DFT results

Within r²SCAN+U, triclinic Mg<sub>3</sub>FeO<sub>4</sub> [P-1] is found to have an energy of formation of -2.63 eV per atom.
NbMnB [P-62m] was studied in DFT (r2SCAN), where its mean Bader charge (Nb) equals 1.28 e, its mean Bader charge (Mn) equals -0.01 e and its mean Bader charge (B) equals -1.27 e.